Simulation summary

According to r2SCAN+rVV10, SrNi₂Si [P6₃/mmc] has a shear modulus of 40 GPa and a Young's modulus of 103 GPa.

At the r²SCAN level, Zr6MoZn5 [Cmmm] shows a volume of 18 Å³/atom.

According to r²SCAN, NbPS [Immm] has a density of 5.28 g/cm³, an energy above competing phases of 42 meV/atom, a cohesive energy of 5.22 eV/atom and a states at Fermi level of 0.46 per eV per atom. In experiments on it, the density is 5.29 g/cm³ (powder).

At the r²SCAN level, ZrNbC₂ [R3̄m] shows a ratio of the second-greatest to the greatest of the three principal plasma energies of 0.94, a share of sunlight that a flat surface absorbs of 48 %, a transmittance of daylight through a film 10 nm thick of 49 %, a plasmonic quality −ε1/ε2 at 633 nm of 0.00, a reflectance at 633 nm of 28 % and a contrast of the reflectance between polarisations at 633 nm of 3 points.

At the r2SCAN+U level, Sr₂Pb₂CuFeO₆ [Pnc2] shows a highest vibration at Γ, without the longitudinal shift of 721 cm⁻¹, a share of the strongest infrared line in the strength of all of 31 %, a strength of the strongest infrared line of 3249 km/mol per formula unit, a strength per volume of all the infrared lines of 55.63 km/mol per Å³ and a frequency of the strongest infrared line of 334 cm⁻¹.

At the r2SCAN with the gap of HSE06, with independent particles level, Ag₂HgSnSeS₃ [Cm] shows a film's extinction coefficient k at 365 nm of 0.74 and a film's refractive index n at 365 nm of 2.65.

According to strained cells' stresses (r2SCAN), ordered ZnTe₀.₅S₀.₅ [Cm] has a longitudinal modulus, as AMSET was given it of 101 GPa.

At the r²SCAN level, Au₂S [Pn3̄m] shows a net magnetic moment of 0.0 μB/atom.

At the anisotropic Eliashberg theory in r2SCAN level, Ru3Rh5 [Pmm2] shows a superconducting temperature by anisotropic Eliashberg theory in r2SCAN, with any correction for spin-orbit coupling of 1.7 K.

At the HSE level, TlGaTe₂ [I4/mcm] shows a calculated band gap of 1.0 eV. In experiments on TlGaTe2 (I4/mcm), the band gap is 1.2 eV (indirect).

According to r2SCAN+rVV10, Rb3SbO3 [P213] has a density of 4.39 g/cm³, an energy above competing phases of -93 meV/atom and a cohesive energy of 3.66 eV/atom.

According to linear response in r2SCAN, SrNi₃Ga₂ [Cmmm] (spin-orbit: if heavy) has an electron-phonon coupling λ of 0.46.

At the PBEsol, with HSE06's band energies level, RbNbO₃ [P4mm] shows an acoustic phonons' share of the electrons' resistance, to the nearest 5% of 5 %, a momentum relaxation time of electrons of 7 fs, an electron mobility from full matrix elements, along the best axis of 36 cm²/(V s), a size of the Seebeck coefficient with 10¹⁸ electrons per cm³, by that model of 490 μV/K, an electrons' density-of-states mass on HSE06's bands of 1.72 mₑ and an electron mobility in the basal plane, where the crystal is tetragonal, trigonal or hexagonal of 36 cm²/(V s).

At the AMSET (on r2SCAN's bands) level, ZrGeTe₄ [Cmc2₁] (wavelength: 2000, thickness: 2000, diameter: 20, bias: 3, gap: HSE06, bands: semilocal) shows a mobility of electrons in the photodiode of 163.6 cm²/(V s) and a mobility of holes in the photodiode of 154.6 cm²/(V s).

At the r²SCAN level, HoTiGe [P4/nmm] shows a density of 7.64 g/cm³ and a states at Fermi level of 0.38 per eV per atom.

At the r²SCAN level, Li2Cu3Si [R-3m] shows a volume of 13 Å³/atom.